trigonal ScBaLiBr6 [P-31c]
functional: HSE06
calculated band gap: 4.74 eV

K2SmYS4 [P2/m]
functional: HSE06
remark: 4f levels left out
calculated band gap: 3.20 eV